Crystal & Case & Theory & Remark & Al 2p3/2 chemical shift referenced to the substrate's own Al 2p3/2 line [eV] \\
\hline
clean α-Al$_{2}$O$_{3}$(0001) surface & surface Al atom (bonded to 3 O, and to F of the adsorbate; 0.7 Å above the adsorbate-free surface's top heavy atom) beside reacted CF2 (split into CF (on Al and O) and F (on Al)), at a coverage of 0.73/nm² & PBEsol ΔSCF on r²SCAN+rVV10 geometries & its lab check passed, but had no case like this; other products may be lower & 0.43 \\